DFT results

Calculations on HfRuNiSi2 (I-4m2) with r²SCAN+SOC yield a density of states N(E) averaged over approximately E_F ± 0.2 eV of 0.425 states/eV per atom. Calculations on ordered Rb1.5K0.5Se (P-4m2) with PET-MAD-S 1.6 (machine-learned potential) yield an elastic stiffness coefficient c44 of 5.57 GPa, a ν_VRH of 0.307, a v_L (polycrystal) of 2.849 km s⁻¹, a speed of sound (shear waves, polycrystal) of 1.503 km s⁻¹ and a Debye temperature from elastic constants of 144.1 K. With GGA-PBEsol, we obtain for In5AlP6 (Pmm2) a hole effective mass (harmonic mean over directions) of 0.176 mₑ, an isotropic shear modulus μ (Hill approximation) of 34.18 GPa, a Hill-averaged Young's modulus of 88.17 GPa, a ν_VRH of 0.290 and a Vickers hardness H_V from an empirical formula of 5.161 GPa. Calculations on Zr2SiAsTe2 (P-4m2) (ε_biax = +0.75% in the (001) plane) with r²SCAN+D3(BJ) yield a cell length a of 3.756 angstrom, a lattice parameter c of 9.877 angstrom, a theoretical density of 6.444 g/cm3, an average nearest-neighbor distance ⟨d_NN⟩ of 2.809 angstrom, a shortest Zr–neighbor distance in the first coordination shell of 2.791 angstrom and a maximum distance from Zr to its first-shell neighbors of 2.979 angstrom. Calculations on In2Al3P4As (R3m) (on the lattice of In2Ga3P4As) with HSE yield a calculated minimum direct band gap of 1.776 eV. Calculations on TiIrAgCu (F-43m) (lattice fixed to that of TiIrPdCu) with GGA-PBEsol yield a density of states N(E) averaged over approximately E_F ± 0.2 eV of 0.613 states/eV per atom and a Fermi velocity averaged over the Fermi surface of 4.267 10⁵ m/s. With HSE, we obtain for Sc2SbAsO6 (R3m) (remark: without LO-TO splitting) a highest optical phonon frequency at Γ of 772 1/cm. Calculations on MgZnPbSnSe4 (P2/m) with SevenNet-l3i5 (machine-learned potential) yield an isotropic shear modulus μ (Hill approximation) of 17.79 GPa, a Hill-averaged Young's modulus of 48.25 GPa, a ν_VRH of 0.356, a v_L (polycrystal) of 3.578 km s⁻¹, a speed of sound (shear waves, polycrystal) of 1.691 km s⁻¹ and a Debye temperature from elastic constants of 195.3 K. With GFN1-xTB (tight binding), we obtain for ordered Si0.5Ge0.5 (R3) (pressurized to 2.5 GPa) a density of states N(E) averaged over approximately E_F ± 0.2 eV of 0.115 states/eV per atom. Calculations on LiTiRhPb (F-43m) (at 5 GPa) with GGA-PBEsol yield a cell volume per atom of 15.2 Å^3/atom. Calculations on MnSe (Cmc21) with r²SCAN yield a largest on-site spin moment of 4.388 μ_B. With r²SCAN, we obtain for ordered LaRuSi0.5Ge0.5 (Imma) a theoretical density of 7.330 g/cm3, an average nearest-neighbor distance ⟨d_NN⟩ of 2.659 angstrom, a cell length a of 6.067 angstrom, a lattice constant b of 6.071 angstrom, a lattice parameter c of 14.29 angstrom and an average distance between Ge and its 4 nearest neighbours of 2.518 angstrom. With r²SCAN-L, we obtain for PbInFeF6 (P3m1) a largest on-site spin moment of 4.076 μ_B. Calculations on Ba4AgAu3As2P2 (Imm2) with r²SCAN yield a cell volume per atom of 26.8 Å^3/atom. With LDA, we obtain for Nb2CN (Amm2) a density of states N(E) averaged over approximately E_F ± 0.4 eV of 0.399 states/eV per atom. Calculations on ordered Ge0.6Si0.4 (R-3m) with LDA yield a cell volume per atom of 20.8 Å^3/atom.